First-principles data

Compound, Space group, System, Method, Remark, Result
PbBr2Cl2, C2/m, -, r²SCAN+rVV10, -, energy of formation -0.82 eV per atom
trigonal La2SbH3, P-3m1, -, r2SCAN, -, density 5.99 g/cm³; energy above competing phases 20 meV/atom
Pd2FeSn, Fm-3m, -, r2SCAN, -, density 10.17 g/cm³; energy above competing phases 129 meV/atom; cohesive energy 4.30 eV/atom; states at Fermi level 0.55 per eV per atom
LiInSn4, P4/mmm, -, "r²SCAN, for the best-conducting or the mean polarisation", -, energy of the lowest plasmon for the best-conducting or the mean polarisation 12.93 eV
Na2GeS2, P21/m, -, r2SCAN, -, volume 24.5 Å³ per atom
Cs2Y2(SeO5)(SeO4)2, C2/c, -, r2SCAN, -, "electronic permittivity 2.76; lowest optical vibration at Γ 12 cm⁻¹; highest vibration at Γ, with the longitudinal shift 935 cm⁻¹"
tetragonal BeCu2SiS4, I-4, temperature: 300, Boltzmann equation in r²SCAN, -, "mean lattice thermal conductivity in r2SCAN at 300 K 8 W/(m K); lattice thermal conductivity in its worst direction at 300 K by the Boltzmann equation in r2SCAN 7.91 W/(m K); ratio of the best direction's lattice thermal conductivity to the worst's at 300 K by the Boltzmann equation in r2SCAN 1.04; mean width of the phonons, as a share of their frequency, at 300 K by the Boltzmann equation in r2SCAN 1.9 %; share of the lattice thermal conductivity that is tunnelling between modes at 300 K by the Boltzmann equation in r2SCAN 2 %"
ZnBe2(BO3)2, P-1, -, r²SCAN+rVV10, without LO-TO splitting, top optical phonon 1316 cm⁻¹
K2Ge(OH)6, R-3, -, the Bethe-Salpeter equation (on r²SCAN's bands), -, total oscillator strength of the first bright exciton 1.68 per nm³; height of the lowest singlet exciton above the lowest triplet 263.1 meV; best-polarised oscillator strength of the first bright exciton 5.0 per nm³; binding energy of the lowest singlet exciton by the Bethe-Salpeter equation 0.960 eV; height of the first bright exciton above the lowest singlet 131 meV; separation of the lowest singlet from the first that isn't dark 131 meV
CsBrF, P4/mmm, -, "r²SCAN, from the optical spectrum", -, plasma energy of the free electrons 3.41 eV
monoclinic NbLiNa2O4, P2/c, -, DD-r²SCANH with spin-orbit coupling, -, calculated band gap 7.14 eV
orthorhombic ordered Sr0.5Ca0.5ZrO3, Pmc21, -, r2SCAN, without LO-TO splitting, top optical phonon 778 cm⁻¹
orthorhombic RhLi2H3, Immm, -, r2SCAN, -, energy of formation -0.43 eV per atom
rhombohedral Ga2ZnGeO6, R3, -, HSE06, -, calculated least direct gap 4.34 eV; density 6.43 g/cm³
cubic SnAgMgLi, F-43m, -, r2SCAN, -, share of sunlight that a flat surface absorbs 43 %; plasmonic quality −ε1/ε2 at 250 nm 1.83; reflectance at 250 nm 72 %; transmittance of daylight through a film 10 nm thick 8 %; contrast of the reflectance between polarisations at 250 nm 0 points; ratio of the second-greatest to the greatest of the three principal plasma energies 1
trigonal GaCd2Te2I3, P3m1, -, r2SCAN, -, net moment 0.00 μB per atom
trigonal Cd2MgP2, P-3m1, -, DD-r²SCANH with spin-orbit coupling, -, excess of the least direct gap over the band gap by DD-r2SCANH 0.28 eV
tetragonal Ga2KGe2, I4/mmm, -, isotropic Eliashberg theory in PBEsol, -, superconducting temperature by isotropic Eliashberg theory 0.5 K
triclinic ordered In0.5Ga1.5Se3, P1, -, GW (G0W0 from r²SCAN), -, calculated band gap 2.14 eV
tetragonal Mo2InLaO8, P4/nnc, -, HSE06, -, calculated least direct gap 3.67 eV
tetragonal Sc2BC2, I4/mmm, -, r2SCAN, -, resistivity at 300 K of a square wire 8 nm wide in r2SCAN 19.0 μΩ cm
cubic BePtGe, F-43m, -, PBE, -, energy of formation -0.32 eV per atom
MgNi2Si2, I4/mmm, -, r2SCAN, -, resistivity at 300 K 15.1 μΩ cm
Pt5TlAs, P4/mmm, -, r2SCAN, -, volume 16.8 Å³ per atom
trigonal Zn4Li5, P-3m1, -, PBEsol with the coupling to phonons, -, Sommerfeld coefficient γ 9.74 mJ/(mol K²)
orthorhombic Ti2LiN3, Immm, spin-unpolarized, r2SCAN, -, energy of formation -1.53 eV per atom
tetragonal Al4Mo2Gd, I4/mmm, -, r2SCAN, -, density 6.26 g/cm³; energy above competing phases 27 meV/atom; cohesive energy 4.63 eV/atom; states at Fermi level 0.49 per eV per atom
trirutile Cr2TeO6, -, -, r²SCAN+U, -, density 5.79 g/cm³; energy above competing phases -124 meV/atom
tetragonal CdBa2, I4/mmm, -, r²SCAN+rVV10, -, density 4.66 g/cm³; energy above competing phases -10 meV/atom; cohesive energy 2.18 eV/atom; states at Fermi level 1.04 per eV per atom
trigonal InMgN, P-3m1, -, r²SCAN+rVV10, -, share of sunlight that a flat surface absorbs 42 %; plasmonic quality −ε1/ε2 at 633 nm 0.57; reflectance at 633 nm 62 %
monoclinic Cu2BaO2, C2/m, -, r2SCAN, -, net moment 0.00 μB per atom
tetragonal Fe2V, I4/mmm, -, "r²SCAN, from the Fermi surface", -, mean plasma frequency 4.59 eV